| Crystal | Space group | Case | Method | Remark | Surface energy γ [J m-2] |
|---|---|---|---|---|---|
| indium aluminum phosphide (In₃AlP₄) | I4̄2m, tetragonal | (102)-oriented surface | DFT (r2SCAN) | - | 0.80 |
| Sm2Ir3Ge5 | Ibam | (121) surface | DFT (r2SCAN) | - | 1.37 |
| Mg₃SSe₂ | Cc, monoclinic | (331̄)-oriented surface | DFT (r2SCAN) | - | 0.58 |
| h-Al₂Ti | - | (151)-oriented surface | DFT (r2SCAN) | - | 1.85 |
| AsTeBr | C2/m | (10-1) surface | r2SCAN+rVV10 | - | 0.26 |
| Ni-Cu compound Ni₃Cu | Pm3̄m, cubic | (111)-oriented surface | DFT (r2SCAN) | - | 1.98 |
| Cs-Au-Sn compound Cs₃AuSn₄ | Pmmn, orthorhombic | (100)-oriented surface | DFT (r2SCAN) | - | 0.24 |
| ThB2C2 | P4/mbm | (112) surface | DFT (r2SCAN) | - | 1.78 |
| Cd₃SSe₂ | Cc, monoclinic | (331̄)-oriented surface | r2SCAN+rVV10 | - | 0.51 |
| indium oxide hydroxide | Pmn2₁, orthorhombic | (001)-oriented surface | DFT (r2SCAN) | may be polar | 0.94 |
| Ca4Ti4O11 | P1 | (100) surface | DFT (r2SCAN) | - | 1.13 |
| Al₂GeN₄Zn | I4̄2m, tetragonal | (111)-oriented surface | DFT (r2SCAN) | may be polar | 2.69 |
| cubic antiperovskite Mg₃NSb | - | (100)-oriented surface | DFT (r2SCAN) | may be polar | 1.17 |
| Y-Au-Zn compound Y₃Au₄Zn₂ | Amm2, orthorhombic | (102)-oriented surface | DFT (r2SCAN) | - | 1.14 |
| As₄CdGa₄S | R3m, rhombohedral | (112̄3)-oriented surface | r2SCAN+rVV10 | may be polar | 0.95 |
| LiBH3 | C2/m | (001) surface | DFT (r2SCAN) | - | 0.21 |
| Mn6GeSi | P4/mmm | (112) surface | DFT (r2SCAN) | - | 1.60 |
| half-Heusler MgNiSb | - | (110)-oriented surface, NM calculation | DFT (r2SCAN) | - | 1.10 |
| Ca₃Cr₂LaO₁₂Ti₂ | P1, triclinic | (111̄)-oriented surface | DFT (r2SCAN) | - | 1.32 |
| Li3SrPd | I4mm | (110) surface | DFT (r2SCAN) | - | 0.46 |
| PbAl2Sb2O7 | R32 | (0001) surface | DFT (r2SCAN) | - | 0.39 |
| calcium copper platinum oxide (CaCu₃Pt₄O₁₂) | Im3̄, cubic | (301)-oriented surface | DFT (r2SCAN) | may be polar | 1.48 |
| Ti3SbN | Cmcm | (130) surface | DFT (r2SCAN) | - | 1.09 |
| cubic K2LiAlF6 | Fm-3m | (111) surface | DFT (r2SCAN) | may be polar | 1.06 |
| titanium vanadium carbide (Ti₂V₃C₄) | C2/m, monoclinic | (101)-oriented surface | DFT (r2SCAN) | - | 2.13 |
| nickel diarsenide | C2/c, monoclinic | (100)-oriented surface, NM calculation | DFT (r2SCAN) | - | 0.62 |
| copper tantalum fluoride (CuTaF₆) | R3̄, rhombohedral | (011̄2)-oriented surface | r2SCAN+rVV10 | - | 0.24 |
| Cd2Sn2As3N | C2 | (100) surface | DFT (r2SCAN) | - | 0.62 |
| SrAl2As2O7 | R32 | (10-11) surface | DFT (r2SCAN) | may be polar | 1.33 |
| MAB phase manganese aluminium boride | - | (061)-oriented surface | DFT (r2SCAN) | - | 1.95 |
| Rh-Zn compound RhZn₇ | Fm3̄m, cubic | (111)-oriented surface | DFT (r2SCAN) | - | 0.83 |
| R-116 | C2/m, monoclinic | (201̄)-oriented surface | r2SCAN+D4 | - | 0.07 |